First-principles data

scheelite-type sodium rhenate(VII)
functional: LAK
hole mass (harmonic mean over directions): 2.944 m_e